First-principles data

With r²SCAN, we obtain for Nb [#66] a DOS near EF (about ±0.2 eV) of 1.006 states/eV per atom.

With r2SCAN+SOC, we obtain for Hf4AgZnN2 [#187] a DOS near EF (about ±0.2 eV) of 0.404 states/eV per atom.

With r2SCAN+SOC, we obtain for MoPtAl2 [#123] (in the unit cell of MoCuAl2) a DOS near EF (about ±0.2 eV) of 0.648 states/eV per atom.

With r2SCAN-L, we obtain for VRu2Si [#225] (P = 7.5 GPa) (remark: not the ground state) a DOS near EF (about ±0.2 eV) of 0.608 states/eV per atom, a ⟨vF⟩ of 1.983 10⁵ m/s, a degree of spin polarisation around EF of 94.90 % and a maximum spin magnetic moment on a single atom of 0.958 μB.

With r2SCAN+SOC, we obtain for Zr3S5Te [#156] (under uniaxial strain of -1.5% in the [11-20] direction) a DOS near EF (about ±0.2 eV) of 0.194 states/eV per atom.

With LDA, we obtain for Ag4ZnCuAl2 [#65] a DOS near EF (about ±0.2 eV) of 0.229 states/eV per atom.

Calculations on HfTiVN3 [#156] ((0001) plane strained biaxially by +0.8%) with PBEsol yield a DOS near EF (about ±0.2 eV) of 0.505 states/eV per atom, a ΔE vs. the undeformed cell of 1.843 meV/atom and a mean in-plane stress (negative in compression) of 3.632 GPa.

With PBEsol+D3(BJ), we obtain for Al8Si [#139] a DOS near EF (about ±0.2 eV) of 0.406 states/eV per atom.